Calculated properties

compound  symmetry  method  reciprocal screening length [Å⁻¹]
orthorhombic Bi₂SiO₅  Cmc2₁  a fit to the RPA's screening (on r2SCAN's bands)  1.34
monoclinic Zn₂Si₂AsP₃  C2  a fit to the RPA's screening (on r2SCAN's bands)  1.25
Ag2CdSnSe2S2  C2  a fit to the RPA's screening (on r2SCAN's bands)  1.20
orthorhombic-I ZrO₂  -  a fit to the RPA's screening (on r2SCAN's bands)  1.47
AgCd2GaS4  Pmn21  a fit to the RPA's screening (on r2SCAN's bands)  1.24
trigonal SrCa₂O₃  P3̄m1  a fit to the RPA's screening (on r2SCAN's bands)  1.42
trigonal CaMg₂N₂  P3̄m1  a fit to the RPA's screening (on r2SCAN's bands)  1.32
Ag2CdSiTe3Se  Cm  a fit to the RPA's screening (on r2SCAN's bands)  1.17